Formula  Case  Theory  Remark  ΔBE(Ti 2p3/2) vs. the substrate peak [eV]
surface-hydroxylated anatase TiO₂(001) (4.7 OH_t/nm²)  surface Ti atom (bonded to 5 O, and to F of the adsorbate; 1.6 Å below the adsorbate-free surface's top heavy atom; one of 2 alike) beside reacted XeF2 (split into Xe (with no bond to the surface) and 2 × F (on Ti)), surface coverage 0.78 nm⁻²  HSE06 ΔSCF on r2SCAN+rVV10 geometries  its lab check passed, but had no case like this; the real surface's full reconstruction is left out; other products may be lower; less sure for a transition metal in a compound  -0.05